HSE06 gives CaGeO3 (I4_1/a, tetragonal) a high-frequency dielectric constant ε∞ of 3.27, an index of refraction of 1.81, an optical anisotropy Δn of 0.001, a sub-bandgap reflectance of 0.083 and an electronic polarizability of 6.23 Å³ per formula unit.

HSE06 predicts that CaV2O(PO4)2 (Pnma) has a high-frequency dielectric constant ε∞ of 3.21, an index of refraction of 1.79, an optical anisotropy Δn of 0.066, a sub-bandgap reflectance of 0.080 and an electronic polarizability of 17.0 Å³ per formula unit.

HSE06 predicts that CaCuF4 (I4/mcm, tetragonal) has a high-frequency dielectric constant ε∞ of 2.28, an index of refraction of 1.51, an optical anisotropy Δn of 0.024, a sub-bandgap reflectance of 0.041 and an electronic polarizability of 5.32 Å³ per formula unit.

HSE06 predicts that Cd2Mn3O8 (C2/m, monoclinic) has a high-frequency dielectric constant ε∞ of 5.57, an index of refraction of 2.36, an optical anisotropy Δn of 0.371, a sub-bandgap reflectance of 0.164 and an electronic polarizability of 21.1 Å³ per formula unit.

r2SCAN gives La4O4SeS2 (Amm2, orthorhombic) a high-frequency dielectric constant ε∞ of 5.62, an ε_ionic of 11.8, an index of refraction of 2.37, an optical anisotropy Δn of 0.468, a sub-bandgap reflectance of 0.165 and an electronic polarizability of 32.7 Å³ per formula unit.

HSE06 gives La2CoIrO6 (P2_1/c, monoclinic) a high-frequency dielectric constant ε∞ of 5.61, an index of refraction of 2.37, an optical anisotropy Δn of 0.146, a sub-bandgap reflectance of 0.165 and an electronic polarizability of 18.2 Å³ per formula unit.

r2SCAN predicts that CaAgSb (Pnma) has a high-frequency dielectric constant ε∞ of 13.8, an ε_ionic of 6.44, an index of refraction of 3.72, an optical anisotropy Δn of 0.196, a sub-bandgap reflectance of 0.332 and an electronic polarizability of 14.5 Å³ per formula unit.

r2SCAN predicts that Al2GeS (I-42d, tetragonal) has a high-frequency dielectric constant ε∞ of 8.90, an ε_ionic of 3.31, an index of refraction of 2.98, an optical anisotropy Δn of 0.092, a sub-bandgap reflectance of 0.248 and an electronic polarizability of 15.2 Å³ per formula unit.

HSE06 predicts that Pr4O4(PO4)Cl (Pmn2_1, orthorhombic) has a high-frequency dielectric constant ε∞ of 3.49, an index of refraction of 1.87, an optical anisotropy Δn of 0.085, a sub-bandgap reflectance of 0.091 and an electronic polarizability of 24.4 Å³ per formula unit.

HSE06 predicts that α-Ga4GeO8 (C2/m, monoclinic) has a high-frequency dielectric constant ε∞ of 3.46, an index of refraction of 1.86, an optical anisotropy Δn of 0.074, a sub-bandgap reflectance of 0.091 and an electronic polarizability of 15.2 Å³ per formula unit.

r2SCAN and r2SCAN+rVV10 predicts that As2TeSe2 (C2/m, monoclinic) has a high-frequency dielectric constant ε∞ of 17.6, an ε_ionic of 56.4, an index of refraction of 4.19, an optical anisotropy Δn of 1.085, a sub-bandgap reflectance of 0.378 and an electronic polarizability of 26.4 Å³ per formula unit.

r2SCAN and r2SCAN+rVV10 gives Sr5SnS6 (C2/m, monoclinic) a high-frequency dielectric constant ε∞ of 5.17, an ε_ionic of 17.8, an index of refraction of 2.27, an optical anisotropy Δn of 0.004, a sub-bandgap reflectance of 0.151 and an electronic polarizability of 44.8 Å³ per formula unit.

r2SCAN predicts that Ba2ZnMoO6 (Fm-3m, cubic) has a high-frequency dielectric constant ε∞ of 4.93, an ε_ionic of 33.6, an index of refraction of 2.22, an optical anisotropy Δn of 0.000, a sub-bandgap reflectance of 0.143 and an electronic polarizability of 18.1 Å³ per formula unit.

HSE06 predicts that rhombohedral SnTe has a high-frequency dielectric constant ε∞ of 38.8, an index of refraction of 6.23, an optical anisotropy Δn of 0.158, a sub-bandgap reflectance of 0.523 and an electronic polarizability of 14.1 Å³ per formula unit. As measured, SnTe (Fm-3m) has an electronic permittivity of 45 and a refractive index of 6.5 (at 1000 nm, 298 K).

r2SCAN predicts that ScTaSi2O8 (I-4m2, tetragonal) has a high-frequency dielectric constant ε∞ of 4.05, an ε_ionic of 9.11, an index of refraction of 2.01, an optical anisotropy Δn of 0.061, a sub-bandgap reflectance of 0.113 and an electronic polarizability of 14.9 Å³ per formula unit.

HSE06 predicts that K3NaFeCl6 (C2/c, monoclinic) has a high-frequency dielectric constant ε∞ of 2.57, an index of refraction of 1.60, an optical anisotropy Δn of 0.005, a sub-bandgap reflectance of 0.054 and an electronic polarizability of 22.9 Å³ per formula unit. When K3NaFeCl6 (phase not stated) is measured, the refractive index is 1.589. When K3NaFeCl6 (rinneite, R-3c) is measured, the size of the birefringence is 0.001 (single crystal, at 589 nm).

r2SCAN and r2SCAN+rVV10 predicts that YInS2 (R3m) has a high-frequency dielectric constant ε∞ of 7.98, an ε_ionic of 31.9, an index of refraction of 2.82, an optical anisotropy Δn of 0.177, a sub-bandgap reflectance of 0.228 and an electronic polarizability of 17.0 Å³ per formula unit.

HSE06 predicts that CuAlSeS (Cc, monoclinic) has a high-frequency dielectric constant ε∞ of 5.92, an index of refraction of 2.43, an optical anisotropy Δn of 0.031, a sub-bandgap reflectance of 0.174 and an electronic polarizability of 11.8 Å³ per formula unit.

HSE06 gives AgBi2F8 (C2/m, monoclinic) a high-frequency dielectric constant ε∞ of 3.58, an index of refraction of 1.89, an optical anisotropy Δn of 0.465, a sub-bandgap reflectance of 0.095 and an electronic polarizability of 16.3 Å³ per formula unit.

r2SCAN gives Mg2Nb2O7 (P-1, triclinic) a high-frequency dielectric constant ε∞ of 3.74, an ε_ionic of 9.75, an index of refraction of 1.93, an optical anisotropy Δn of 0.134, a sub-bandgap reflectance of 0.101 and an electronic polarizability of 15.9 Å³ per formula unit.

r2SCAN and r2SCAN+rVV10 gives GeSi2Se6 (C2/c, monoclinic) a high-frequency dielectric constant ε∞ of 6.73, an ε_ionic of 2.59, an index of refraction of 2.59, an optical anisotropy Δn of 0.203, a sub-bandgap reflectance of 0.197 and an electronic polarizability of 36.6 Å³ per formula unit.

r2SCAN predicts that GaPSeS3 (P1) has a high-frequency dielectric constant ε∞ of 5.47, an ε_ionic of 2.73, an index of refraction of 2.34, an optical anisotropy Δn of 0.079, a sub-bandgap reflectance of 0.161 and an electronic polarizability of 20.4 Å³ per formula unit.

r2SCAN gives wurtzstannite Cu2ZnSnS4 a high-frequency dielectric constant ε∞ of 8.80, an ε_ionic of 2.32, an index of refraction of 2.97, an optical anisotropy Δn of 0.175, a sub-bandgap reflectance of 0.246 and an electronic polarizability of 27.4 Å³ per formula unit. When Cu2ZnSnS4 (I-4) is measured, the electronic permittivity is 6.95 (Sellmeier extrapolation to infinite wavelength, spectroscopic ellipsometry) and the refractive index is 2.715 (at 400 nm, 300 K, spectroscopic ellipsometry).

r2SCAN+U+rVV10 and HSE06 predicts that Ta2VF12 (P-1) has a high-frequency dielectric constant ε∞ of 2.33, an ε_ionic of 2.63, an index of refraction of 1.53, an optical anisotropy Δn of 0.014, a sub-bandgap reflectance of 0.043 and an electronic polarizability of 14.7 Å³ per formula unit.

HSE06 predicts that cubic perovskite RbHgF3 (Pm-3m) has a high-frequency dielectric constant ε∞ of 2.52, an index of refraction of 1.59, an optical anisotropy Δn of 0.000, a sub-bandgap reflectance of 0.051 and an electronic polarizability of 7.49 Å³ per formula unit.

r2SCAN predicts that Ag4CdSi2S7 (Cc, monoclinic) has a high-frequency dielectric constant ε∞ of 5.95, an ε_ionic of 3.52, an index of refraction of 2.44, an optical anisotropy Δn of 0.086, a sub-bandgap reflectance of 0.175 and an electronic polarizability of 45.3 Å³ per formula unit.

r2SCAN+U and HSE06 predicts that Na3Co(CO3)(PO4) (P2_1, monoclinic) has a high-frequency dielectric constant ε∞ of 2.49, an ε_ionic of 4.27, an index of refraction of 1.58, an optical anisotropy Δn of 0.061, a sub-bandgap reflectance of 0.050 and an electronic polarizability of 11.9 Å³ per formula unit.

r2SCAN and r2SCAN+rVV10 gives Zr(SeO3)2 (P-3m1, trigonal) (remark: has imaginary modes) a high-frequency dielectric constant ε∞ of 3.68, an index of refraction of 1.92, an optical anisotropy Δn of 0.274, a sub-bandgap reflectance of 0.099, an electronic polarizability of 15.8 Å³ per formula unit and a highest longitudinal-optic (LO) polar mode frequency of 972 cm⁻¹.

HSE06 predicts that LaCo3O6 (C2/m, monoclinic) has a high-frequency dielectric constant ε∞ of 4.89, an index of refraction of 2.21, an optical anisotropy Δn of 0.281, a sub-bandgap reflectance of 0.142 and an electronic polarizability of 15.6 Å³ per formula unit.

HSE06 gives K2Na4Be2O5 (P4_2/mnm, tetragonal) a high-frequency dielectric constant ε∞ of 2.52, an index of refraction of 1.59, an optical anisotropy Δn of 0.000, a sub-bandgap reflectance of 0.052 and an electronic polarizability of 14.0 Å³ per formula unit.

HSE06 predicts that RbZn2(BO3)Cl2 (R32, rhombohedral) has a high-frequency dielectric constant ε∞ of 2.33, an index of refraction of 1.53, an optical anisotropy Δn of 0.002, a sub-bandgap reflectance of 0.043 and an electronic polarizability of 14.3 Å³ per formula unit.

r2SCAN predicts that Sr3Si4P6 (P2_1/m, monoclinic) (remark: has imaginary modes) has a high-frequency dielectric constant ε∞ of 8.44, an index of refraction of 2.91, an optical anisotropy Δn of 0.177, a sub-bandgap reflectance of 0.238, an electronic polarizability of 50.0 Å³ per formula unit and a highest longitudinal-optic (LO) polar mode frequency of 517 cm⁻¹.